## Sr7Sn3O2 (strontium tin oxide) [Cmmm]
r2SCAN results
N(E_F) including spin-orbit coupling: 0.33 per eV per atom

## Na2PtPaO6 [R-3]
r2SCAN results
N(E_F) including spin-orbit coupling: 0.40 per eV per atom

## intermetallic Ti5Au [Cmmm]
r2SCAN results
N(E_F) including spin-orbit coupling: 0.61 per eV per atom

## Y4NiBi [P21/m]
r2SCAN results
N(E_F) including spin-orbit coupling: 0.60 per eV per atom